compound, symmetry, case, functional, result
cubic Cu6PdPt, Fm-3m, -, EAM (force field), atomic volume 12.1 Å3/atom
SnSi5, C2/m, "+3% biaxial strain in the (100) plane, other dimensions held", LDA, mean in-plane stress (negative in compression) 5.392 GPa